VOsTe$_3$ (P2$_1$/m) by r2SCAN+rVV10 => compression modulus 36 GPa
inverse perovskite AlSc$_3$C by r²SCAN => heat of formation -0.69 eV per atom
CoNi7 (Fm-3m) by r²SCAN => G-modulus 109 GPa, elastic modulus 280 GPa
Zn$_{32}$O$_{15}$Se$_{16}$S(110) slab (I$\bar{4}$) by r²SCAN => surface energy 0.56 J/m2
Ga$_{26}$MoAs$_{27}$ (F$\bar{4}$3m) by r²SCAN => max. atomic moment 0.64 Bohr magnetons, magnetization 0.00 T, energy gain of the FM state over the most stable alternative spin configuration -4 meV per magnetic atom
Lu$_3$SeS$_2$ (P$\bar{3}$m1) by r²SCAN => heat of formation -1.97 eV per atom
Zr2ZnAl3 (R-3m), (10-14) surface by r²SCAN => surface energy 1.93 J/m2
Zn$_2$Ir$_2$La (I4/mmm) by r²SCAN => calculated density 11.46 g/cm^3, energy relative to competing phases 78 meV atom⁻¹, cohesion energy 4.76 eV per atom, density of states at the Fermi energy 0.51 per eV per atom
Zr4Ni2N (Fd-3m), (211) surface, no spin by r²SCAN => surface energy 2.10 J/m2
In$_3$AsP$_2$ (Cc) by derived from HSE06, and from the study of doping limits (r2SCAN+rVV10, against HSE06's band edges) => width of the Fermi-level window between the doping limits 2.55 eV
Ni$_2$TiMg$_3$ (Fd$\bar{3}$m) by r²SCAN => heat of formation -0.25 eV per atom
SnB$_2$S$_4$ (Cccm) by HSE06 => theoretical E$_{gap}$ 2.35 eV
VNb$_{15}$Sr$_{24}$O$_{64}$ (R3m) by r²SCAN => heat of formation -3.14 eV per atom
CaCuAs (P63/mmc) by r²SCAN => E$_{ads}$(H) − E$_{ads}$(Cl) (r2SCAN) 1.79 eV
In$_2$Pd$_3$Zr (P$\bar{3}$m1) by r2SCAN+rVV10 => calculated density 10.10 g/cm^3, energy relative to competing phases 17 meV atom⁻¹, cohesion energy 4.77 eV per atom, density of states at the Fermi energy 0.51 per eV per atom
AlCu$_8$Si$_2$(123) slab (Immm) by r²SCAN => work function 4.82 eV
Re$_3$Na$_2$Se$_6$ (C2/c) by HSE06 => theoretical direct band gap 2.02 eV
Rh$_3$Ca$_2$Sb (R$\bar{3}$m), face: (0 1 2) by r²SCAN => E$_{surf}$ of the energetically most favourable (012) termination 0.96 J/m2, (012) work function for the energetically most favorable termination 3.35 eV
KAlO$_2$ (potassium aluminate) (I$\bar{4}$2d) by a fit to the RPA's screening (on r2SCAN's bands) => screening parameter 1.40 Å⁻¹
ZrIn$_7$Cu$_{16}$O$_{32}$ (C2) by r2SCAN+U => calculated density 6.97 g/cm^3, energy relative to competing phases 41 meV atom⁻¹, density of states at the Fermi energy 0.13 per eV per atom
InZnGeAs$_3$ (Cm) by r²SCAN => heat of formation -0.26 eV per atom
In$_3$Rh$_2$Ti$_3$(11$\bar{2}$0) slab (P$\bar{6}$2m) by r²SCAN => surface energy 1.62 J/m2
Sc$_8$C$_3$OS$_4$ (R$\bar{3}$m) by r2SCAN+rVV10 => G-modulus 101 GPa, elastic modulus 242 GPa
ZrIn$_{16}$Pb$_7$O$_{40}$ (Fmm2) by r²SCAN => theoretical E$_{gap}$ 1.05 eV